Crystal, Symmetry, System, Theory, Remark, Isotropic part of the ²⁹Si hyperfine tensor [MHz], Anisotropic ²⁹Si hyperfine constant b (A∥ = a + 2b) [MHz]
4H-SiC, P63mc, "P on Si's site next to Ti on Si's site, 4H polytype, charge 0, spin 1/2, on the quasi-cubic site of Si and the quasi-cubic site of Si, about C1 symmetry, nucleus: Si with 4 C at 1.85 to 1.91 Å, 3.17 Å from the atom with the most spin", PBEsol on HSE06 geometries, the isotropic part lacks core polarization, -20.4, -1.00